{"formula": "bare cubic TaN(100), distorted", "case": "surface Ta atom (bonded to 5 N, and to 2 C of the adsorbate; 0.6 Å below the adsorbate-free surface's top heavy atom) beside intact adsorbed MgCp2, coverage 0.65 per nm²", "xc": "r²SCAN+rVV10", "remark": "the thin slab distorts; the surface is metastable, as it has a lower form; partly dissociated, with a bond stretched by over 18%", "smallest bonded Ta–N distance [Å]": 2.19, "Ta-N bond length (max) [Å]": 2.24, "shortest surface–adsorbate Ta–C distance [Å]": 2.77, "longest Ta–C(ads) bond length [Å]": 2.85}